DFT results

formula, symmetry, case, theory, remark, "formation energy relative to that of H's most stable site (extreme Ti-rich limit, where a native defect costs no energy) [eV]", "formation energy relative to that of H's most stable site (extreme Si-rich limit, where a native defect costs no energy) [eV]", formation energy relative to that of H's most stable site (chemical potentials midway between their two extremes) [eV]
titanium monosilicide, "Pnma, No. 62", H interstitial paired with a Ti vacancy (H_i–V_Ti), RPBE, not checked against measurements, 4.00, 0.23, 1.83